- MnTiTe4 in C2/m: r²SCAN+rVV10 shear elastic modulus 16.4 GPa, Young's modulus (Y) 42.2 GPa, lateral contraction ratio ν 0.29, D_calc 6.28 g/cm3, inverse volume compressibility 31.7 GPa, universal elastic anisotropy index 1.3
- C13H8Br2ClNO in P-1: r²SCAN+rVV10 Bader volume averaged over C sites 9.7 Å3, Bader volume averaged over H sites 5.9 Å3, Bader volume averaged over O sites 16.6 Å3, Bader volume averaged over N sites 13.9 Å3, Bader volume averaged over Br sites 36.6 Å3, Bader volume averaged over Cl sites 30.8 Å3
- La5Al2As in I4/mcm: r²SCAN shear elastic modulus 24.8 GPa, Young's modulus (Y) 63.7 GPa, lateral contraction ratio ν 0.28, D_calc 5.79 g/cm3, inverse volume compressibility 48.8 GPa, universal elastic anisotropy index 0.44
- Ag2CuAl in P4mm: r²SCAN bulk modulus 117 GPa
- K2AgCdBr5 in Cmc21: r²SCAN+rVV10 hull distance 26 meV atom⁻¹, cohesive energy 2.84 eV per atom, D_calc 4.36 g/cm3
- Hg6As2ICl2 in P-1: r²SCAN+rVV10 nearest-neighbour As–As distance 2.47 Å, shortest Hg–Cl bond length 2.48 Å, shortest Hg–As bond length 2.52 Å, shortest Hg–I bond length 3.20 Å
- Cs2SrCuBr6 in P4/mmm: HSE calculated lowest direct bandgap 0.71 eV
- Mg(NH3)(H5BN)2 in P21/c: r²SCAN r2SCAN band gap before spin-orbit correction 5.65 eV
- Ga4TeSe3 in P63mc: r²SCAN+rVV10 shear elastic modulus 19.1 GPa, Young's modulus (Y) 47.5 GPa, lateral contraction ratio ν 0.24, D_calc 5.15 g/cm3, inverse volume compressibility 25.7 GPa, universal elastic anisotropy index 2.8
- Ca2Ni3Sn in R-3m: r²SCAN CIE 1976 lightness 77, CIELAB a* (+ red, − green) 1, b* value 13, C*ab 13
- CaZn(TeO3)2 in C2/c: r²SCAN+rVV10 C44 12.0 GPa, C55 18.6 GPa, C66 14.5 GPa, C15 -1.3 GPa, C25 8.5 GPa, C35 18.2 GPa
- Cu15Ti2V3S20 in P-42m: HSE calculated bandgap 0.00 eV
- LaU2O7 in P21/m: r²SCAN+U energy separation between the spin-up and spin-down valence band maxima 1.30 eV, fully spin-polarised energy range at the bottom of the conduction band 0.07 eV
- C4H12N12Na2O6 in C2/m: r²SCAN+rVV10 number of 1s electrons per hydrogen atom in filled states 0.4, hydrogen 1s band centre (filled states only, valence band top at zero) -6.70 eV
- V2O5 in Cc: r²SCAN+SOC r2SCAN gap with SOC 1.90 eV [observed: V2O5 (Pmmn): band gap = 2.1 eV]
- Ca3Ga2Si3 in Cmcm: r²SCAN enthalpy of formation -0.47 eV per atom
- Eu3Mn2CmO8 in Amm2: r²SCAN+U (remark: Two compounds that might be among its lowest competing phases, EuMn2CmO6 (structure by analogy, space group Pmc2_1, with 20 atoms in its primitive cell) and Eu5Cm11O24 (structure by analogy, space group P1, with 40 atoms in its primitive cell), went uncalculated, so the energy above the hull may be too low) hull distance 17 meV atom⁻¹
- La2CoPdN in P4/mmm: r²SCAN largest sphere-integrated spin magnetic moment 1.40 μ_B
- Ga3O3N in Pm: r²SCAN average QTAIM charge of Ga 1.88 e, average QTAIM charge of O -1.33 e, average QTAIM charge of N -1.66 e
- Sc3NiSi3 in C2/m: r²SCAN electronic density of states at the Fermi level N(EF) 0.47 per eV per atom
- CaAgAu3 in Cmcm: r²SCAN interband imaginary permittivity ε″ at 3 eV 5.8, interband imaginary permittivity ε″ at 5 eV 5.0
- VFe3Ga in Cmcm: r²SCAN free-carrier plasma frequency 3.37 eV, root-mean-square Fermi velocity 2.97 ×10⁵ m/s, product of resistivity and mean free path 15.0 ×10⁻¹⁶ Ω m², plasma frequency along the direction where it is lowest 2.27 eV, largest intraband plasma frequency 3.89 eV, ρ0λ along the best axis 12.0 ×10⁻¹⁶ Ω m²
- CsTmMnBr6 in P312: r²SCAN+U+rVV10 hole eff. mass (ab plane) 6.0 m_e, c-axis hole mass mh,c 13 m_e
- Li2SeBr6 in P-31m: r²SCAN+rVV10 highest ν_NQR(Br) 173 MHz